β-Si3N4(0001) with mixed NH2 (6.0 per nm²) and NH (6.0 per nm²) termination, reaction Fe(CO)5 → Fe(CO)4* + CO (neutral ligand's displacement), cell cross-section 1.50 nm² parallel to the surface; transition-state theory on r2SCAN+rVV10 (remark: not checked against measurements); log10 r (r in s⁻¹ per free site), from the gas phase at 1 Torr and 100 °C -14.4; log10 r (r in s⁻¹ per free site), from the gas phase at 1 Torr and 200 °C -11.1; log10 r (r in s⁻¹ per free site), from the gas phase at 1 Torr and 300 °C -8.9; log10 r (r in s⁻¹ per free site), from the gas phase at 1 Torr and 400 °C -7.3; log10(k/s⁻¹) from the adsorbed state at 100 °C -7.7; log10(k/s⁻¹) from the adsorbed state at 200 °C -3.3
fluorine-terminated silicon (111) with one Si-F bond per top-layer atom, etch step Cl2(g) → Cl (on a further Si) + Cl (on a further Si), with the surface's Si-Si and Si-Si parted, and Si-F formed (the first reaction of Cl2 near the Si-Si back bond of (*Si)SiF3; once the site has reacted with 2 F2), computational cell spanning 1.15 nm² in the surface plane; transition-state theory on rev-vdW-DF2//r2SCAN+rVV10 (remark: r2SCAN+rVV10 missed its lab check on barriers; an adsorbed atom starts beneath the surface; another bond may react more easily); log₁₀ of the barrier-crossing rate (s⁻¹ per free site) from the gas phase at 25 °C and 1 Torr -11.1; log₁₀ of the barrier-crossing rate (s⁻¹ per free site) from the gas phase at 250 °C and 1 Torr -5.5; log₁₀ of the barrier-crossing rate (s⁻¹ per free site) from the gas phase at 600 °C and 1 Torr -2.3; log10(k/s⁻¹) for barrier crossing from the adsorbed state at 25 °C -4.2; log10(k/s⁻¹) for barrier crossing from the adsorbed state at 250 °C 2.5
a-SiO2 with an areal fluorine density of 4.1×10¹⁴ cm⁻², etch step (*O)SiF3 + CF3(g) → *OCF3 + SiF3(g) (CF3• breaking the last Si-O back bond, from the O side; once the site has reacted with 1 HF), four-coordinate silicon site, initial bond distances 1.56, 1.56 and 1.57 Å to fluorine and 1.60 Å to oxygen, 1.45 nm² cell; transition-state theory on ωB97M-V//r2SCAN+rVV10 with a CCSD(T) cluster correction (remark: this method missed its lab check on barriers; one patch of a glass that a learned potential made; one site of one small amorphous model; semilocal DFT tends to lower or remove radicals' barriers; the surface is metastable, as it has a lower form); log10 r (r in s⁻¹ per free site) from the gas phase at 1 Torr, 25 °C -44.0; log10 r (r in s⁻¹ per free site) from the gas phase at 1 Torr, 250 °C -24.5; log10 r (r in s⁻¹ per free site) from the gas phase at 1 Torr, 600 °C -13.9; log10(k/s⁻¹) from the adsorbed state at 25 °C -35.6; log10(k/s⁻¹) from the adsorbed state at 250 °C -15.3
LaF3(0001) surface, ligand transfer F* + B(CH3)3 → CH3* + BF(CH3)2, which hands CH3 to a top La atom (originally bonded to 9 F), simulation cell with a 1.33 nm² cross-section parallel to the surface; transition-state theory on r2SCAN+rVV10 (remark: this method missed its lab check on barriers; a higher saddle may lie on the way; a lower path may exist; the barrier may be largely the molecule's release from another site; the products lie above the transition state; the saddle covers only a later part of the step); log10 r (r in s⁻¹ per free site) from the gas phase at 1 Torr, 150 °C -15.2; log10 r (r in s⁻¹ per free site) from the gas phase at 1 Torr, 250 °C -12.2; log10 r (r in s⁻¹ per free site) from the gas phase at 1 Torr, 350 °C -10.1; log10(k/s⁻¹) from the adsorbed state at 150 °C -9.4; log10(k/s⁻¹) from the adsorbed state at 250 °C -4.9; log10(k/s⁻¹) from the adsorbed state at 350 °C -1.9
diamond(111) surface, 1 ML F (one per top C atom), etch step (*C)3CF + F(g) → (*C)2CF2 + *C• (F• breaking the C-C back bond), simulation cell with a 0.88 nm² cross-section parallel to the surface; transition-state theory on HSE06-D3(BJ)//r2SCAN+rVV10 (remark: this method missed its lab check on barriers; semilocal DFT tends to lower or remove radicals' barriers); log10 r (r in s⁻¹ per free site) from the gas phase at 1 Torr, 25 °C -98.9; log10 r (r in s⁻¹ per free site) from the gas phase at 1 Torr, 250 °C -54.7; log10 r (r in s⁻¹ per free site) from the gas phase at 1 Torr, 600 °C -31.2
Ge(111) terminated by one H atom per outermost Ge atom, reaction Ge-H* + WF6 → Ge-WF5* + HF (ligand exchange on a hydrogen-ended surface), cell cross-section 1.25 nm² parallel to the surface; transition-state theory on r2SCAN+rVV10 (remark: not checked against measurements); log10 r (r in s⁻¹ per free site), from the gas phase at 1 Torr and 100 °C -16.7; log10 r (r in s⁻¹ per free site), from the gas phase at 1 Torr and 200 °C -12.8; log10 r (r in s⁻¹ per free site), from the gas phase at 1 Torr and 300 °C -10.2; log10 r (r in s⁻¹ per free site), from the gas phase at 1 Torr and 400 °C -8.4; log10(k/s⁻¹) from the adsorbed state at 100 °C -9.6; log10(k/s⁻¹) from the adsorbed state at 200 °C -5.1
unpassivated GaAs(110) surface, etch step CH3F(g) → CH3 (on 1 As) + F (on 1 Ga) (CH3F breaking its C-F bond), computational cell spanning 1.35 nm² in the surface plane; transition-state theory on HSE06-D3(BJ)//r2SCAN+rVV10 (remark: not checked against measurements); log₁₀ of the barrier-crossing rate (s⁻¹ per free site) from the gas phase at 25 °C and 1 Torr -5.7; log₁₀ of the barrier-crossing rate (s⁻¹ per free site) from the gas phase at 250 °C and 1 Torr -2.5; log₁₀ of the barrier-crossing rate (s⁻¹ per free site) from the gas phase at 600 °C and 1 Torr -0.5; log10(k/s⁻¹) for barrier crossing from the adsorbed state at 25 °C -2.1; log10(k/s⁻¹) for barrier crossing from the adsorbed state at 250 °C 3.5; log10(k/s⁻¹) for barrier crossing from the adsorbed state at 600 °C 6.5
otherwise H-passivated Si(110) surface, reaction C2H2(g) → C2H2* (addition to dangling bonds; one C atom bonds to each site) at two top atoms that face each other across a trough (bare Ge and bare Ge), cell cross-section 1.25 nm² parallel to the surface; transition-state theory on HSE06-D3(BJ)//r2SCAN+rVV10 (remark: r2SCAN+rVV10 missed its lab check on barriers; a lower path may exist); log10 r (r in s⁻¹ per free site), from the gas phase at 1 Torr and 400 °C 4.6; log10 r (r in s⁻¹ per free site), from the gas phase at 1 Torr and 600 °C 4.5; log10 r (r in s⁻¹ per free site), from the gas phase at 1 Torr and 800 °C 4.6; log10 r (r in s⁻¹ per free site), from the gas phase at 1 Torr and 1000 °C 4.6; log10(k/s⁻¹) from the adsorbed state at 400 °C 11.2
TiN(111) where the next N layer is entirely NH, reaction N-H* + Si2Cl6 → N-Si(SiCl3)Cl2* + HCl (first ligand exchange; SiCl3 = trichlorosilyl), cell cross-section 0.93 nm² parallel to the surface; transition-state theory on RPBE//r2SCAN+rVV10 (remark: r2SCAN+rVV10 missed its lab check on barriers; a lower path may exist); log10 r (r in s⁻¹ per free site), from the gas phase at 1 Torr and 100 °C -32.2; log10 r (r in s⁻¹ per free site), from the gas phase at 1 Torr and 200 °C -25.5; log10 r (r in s⁻¹ per free site), from the gas phase at 1 Torr and 300 °C -21.1; log10 r (r in s⁻¹ per free site), from the gas phase at 1 Torr and 400 °C -18.0
hydroxylated m-HfO2(-111) with 2.3 terminal and 2.3 bridging OH per nm², reaction O-H* + SiMeCl3 → O-SiMeCl2* + HCl (first ligand exchange), calculated in a cell of 1.31 square nanometers; transition-state theory on r2SCAN+rVV10 (remark: this method missed its lab check on barriers; a lower path may exist); log10 of the barrier-crossing rate in s⁻¹ per vacant site from the gas phase at 300 °C and 1 Torr 1.9; log10 of the barrier-crossing rate in s⁻¹ per vacant site from the gas phase at 400 °C and 1 Torr 1.7; log10 k_forward in s⁻¹ out of the initial state at 100 °C 4.1; log10 k_forward in s⁻¹ out of the initial state at 200 °C 5.8; log10 k_forward in s⁻¹ out of the initial state at 300 °C 7.0; log10 k_forward in s⁻¹ out of the initial state at 400 °C 7.8
amorphous Si2N2O with surface concentrations [NH2] = 1.7 nm⁻², [OH] = 3.4 nm⁻² and [NH] = 3.4 nm⁻², etch step (*O)Si(OH)3 + H2O(g) → *OH + Si(OH)4(g) (H2O breaking the last Si-O back bond; once the site has reacted with 2 H2O), four-coordinate Si site, Si-O = 1.62/1.63/1.63/1.68 Å in the initial state, 1.68 Å bond dissociates, 1.18 nm² periodic cell; transition-state theory on r2SCAN+rVV10 (remark: this method missed its lab check on barriers; a higher saddle may lie on the way; its edge-sharing tetrahedra may be unusually reactive; one patch of a glass that a learned potential made; one site of one small amorphous model; the surface is metastable, as it has a lower form); log₁₀ of the barrier-crossing rate (s⁻¹ per free site) from the gas phase at 25 °C and 1 Torr -8.9; log₁₀ of the barrier-crossing rate (s⁻¹ per free site) from the gas phase at 250 °C and 1 Torr -4.3; log₁₀ of the barrier-crossing rate (s⁻¹ per free site) from the gas phase at 600 °C and 1 Torr -1.7; log10(k/s⁻¹) for barrier crossing from the adsorbed state at 25 °C -8.1; log10(k/s⁻¹) for barrier crossing from the adsorbed state at 250 °C 0.7; log10(k/s⁻¹) for barrier crossing from the adsorbed state at 600 °C 5.4
HfF4(100) surface, ligand transfer F* + SiCl3(CH3) → Cl* + SiFCl2(CH3), which hands Cl to a top Hf atom (originally bonded to 6 F), simulation cell with a 1.52 nm² cross-section parallel to the surface; transition-state theory on RPBE//r2SCAN+rVV10 (remark: r2SCAN+rVV10 missed its lab check on barriers); log10 r (r in s⁻¹ per free site) from the gas phase at 1 Torr, 150 °C -16.8; log10 r (r in s⁻¹ per free site) from the gas phase at 1 Torr, 250 °C -13.6; log10 r (r in s⁻¹ per free site) from the gas phase at 1 Torr, 350 °C -11.4